Computed values

| compound | symmetry | case | method | remark | result |
|---|---|---|---|---|---|
| CHCHC* → CHC* + CH* on Rh(211) | - | - | harmonic transition-state theory on rev-vdW-DF2 | this method missed its lab check on barriers | decadic logarithm of the forward rate coefficient in s⁻¹ at 200 °C 0.7; decadic logarithm of the forward rate coefficient in s⁻¹ at 300 °C 2.9; decadic logarithm of the forward rate coefficient in s⁻¹ at 400 °C 4.4; log₁₀(k_−1/s⁻¹), reverse step, per site with θ = 1 for each reacting adsorbate, T = 300 °C -1.4 |
| diffusion of the pair of substitutional S and a vacancy on Al sites in bulk CsCl-type IrAl | - | - | r²SCAN | not checked against measurements | migration activation energy 2.10 eV |
| orthorhombic Rh2 Si1 | Pnma | after r2SCAN structural relaxation, unit cell with b < a < c | r²SCAN+SOC + Boltzmann transport with a constant mean free path | not checked against measurements | orbital contribution to the transverse MR ratio (3-axis avg., B·λ = 100 T·nm) 3.1 %; orbital contribution to the transverse MR ratio (3-axis avg., B·λ = 1000 T·nm) 73 %; longitudinal orbital MR (three-axis average, field × mean free path = 100 T nm) 1.0 %; longitudinal orbital MR (three-axis average, field × mean free path = 1000 T nm) 20 % |
| amorphous InGaZnO4 | - | O atom (neighbours Ga at 1.86 Å (which has 4 O), In at 2.15 Å (6 O), In at 2.16 Å (5 O); 2.57 Å from the defect) at interstitial H (charge -1; as H on metal; nearest metals Zn at 1.7 Å, Ga at 1.7 Å, Ga at 3.1 Å, In at 3.4 Å and In at 3.4 Å) | LAK on r²SCAN geometries | such values missed their lab check; a learned potential made the glass; usually not the lowest form at this charge; includes a lasting rearrangement of the glass | ¹⁷O C_Q 3.60 MHz; η (EFG) 0.44 |
| isolated Sb atom on substrate-free 1T-TiS2 single layer with a cross-layer S vacancy pair on nearest-neighbour top and bottom sites | - | - | r²SCAN+rVV10 | this method missed its lab check; includes a lasting relaxation of the sheet; the empty opening is metastable | −ΔE_ads at the most stable site, relative to the free atom 2.31 eV; energy at the top of the pass-through barrier, relative to the atom far from the sheet -1.22 eV; energy at the most stable site relative to bulk Sb 0.48 eV; energy relative to bulk Sb at the transition state for passing through 1.57 eV; energy at the most stable site relative to an adatom on the pristine sheet -0.78 eV; relative energy of the pass-through transition state (zero: adatom on pristine sheet) 0.31 eV |
| asymmetric 43.2° grain boundary (5 -8 4)/(-10 -2 1) (Σ35) in L12 Ni3Si | - | - | GGA-PBEsol | not checked against measurements; may depend on the cell's size | grain boundary energy 1.58 J m⁻² |
| H-transfer step from adsorbed COH to the Mo(321) surface, COH* → CO* + H* | - | - | rev-vdW-DF2 | not checked against measurements | energy change of the surface reaction, each species adsorbed on its own -1.18 eV |
| Ru(0001), with a quarter layer of O in hcp hollows (2×2) | - | reacted Si(nPr)Cl3 (split into C3H7ClSi (on O and Ru) and 2 × Cl (on Ru)), coverage 0.99 per nm² | r²SCAN on r²SCAN+rVV10 geometries | other products may be lower | work function after adsorption 4.88 eV |
| a-In–Ga–Zn–O with cation ratio In:Ga:Zn = 1:3:6 | - | O atom (bonded to 1 In and 2 Ga at 1.84 to 2.09 Å), pristine structure from quench run 2 | LAK on r²SCAN geometries | such values missed their lab check; a learned potential made the glass | ¹⁷O C_Q 4.61 MHz |
| H-terminated Si(100)-(2×1) (one H per dimer atom) | - | Al atom (in C5H13AlO; bonded to O and 2 C, and to Si of the surface) of reacted AlMe2(OiPr) (inserted into a surface Si-Si bond), surface coverage 0.85 nm⁻² | PBEsol ΔSCF on r²SCAN+rVV10 geometries | not checked against measurements; other products may be lower | Al 2p3/2 XPS chemical shift with respect to Al bound to O and 2 C in gas-phase dimethylaluminium isopropoxide -2.03 eV |
| clean Co(0001) | - | reaction HfCp(OMe)3 → Hf(C5H5)(OMe)2* + OMe* (HfCp(OMe)3 = (cyclopentadienyl)trimethoxohafnium), A = 0.84 nm² per cell | rev-vdW-DF2//r²SCAN+rVV10 | not checked against measurements | reaction energy from the separated reactants to the adsorbed products, with the surface annealed -1.52 eV |
| fluorinated (-111) surface of monoclinic HfO2 with 18.3 F atoms per nm² | - | reaction HfCl4* → Hf vacancy + HfCl4(g) at a top Hf atom (originally bonded to already come out onto the surface, 6.3 Å from its site, and has 6 F), with surface reconstruction, 1.31 nm² surface cell | r²SCAN+rVV10 | not checked against measurements; a state may be metastable; includes a rearrangement of the surface; the surface has many rebuilt forms, and lower ones may exist; the surface is metastable, as it has a lower form | energy to desorb the etch product 2.41 eV |
| bare TiN(100) | - | reaction [C6H6N]* + Ru(PhEt)(Et-chd) → [C6H6N]Ru(PhEt)* + Et-chd (Ru(PhEt)(Et-chd) = (1-ethyl-1,4-cyclohexadiene)(ethylbenzene)ruthenium) at a full inhibitor layer of aniline (bound by aniline → C6H6N* + ½ H2; 4.5 per nm²), less one molecule per cell,, 1.78 nm² cell, gas at 10 Pa | transition-state theory on r²SCAN+rVV10 | not checked against measurements; from a constrained structure, not a true saddle; with estimated vibrations | log10 kr (reverse reaction, kr in s⁻¹) at 250 °C 3.5; log10 of the reaction probability at 250 °C -20.1 |
| dissociative (e,2e) reaction of gas-phase WO2 leading to neutral WO and the O⁺ ion | - | - | CCSD(T)//ωB97X-D3(BJ) | not checked against measurements; some of this molecule's thresholds have a large triples correction; a ground state's spin is unsure | thermochemical threshold at 0 K 20.22 eV |
| monoclinic As2Te3 | - | Si_i defect | HSE | a lower state may be missing; spin-orbit coupling matters here, and is left out; a charge may not be stable; this method missed its lab check | (2+/4+) charge transition level above the VBM 0.11 eV; (2+/4+) charge transition level below the CBM 0.65 eV |
| Ti(CH3NCH2)(N(CH3)2)Cl2 adsorbed on Al-terminated Al3Ti(110) | - | - | rev-vdW-DF2 | - | net Bader charge of the adsorbate -2.26 e; ΔΦ upon adsorption (1 adsorbate per 1.4 nm²) -0.30 eV; ω_max of the adsorbate (harmonic) 3053 cm⁻¹ |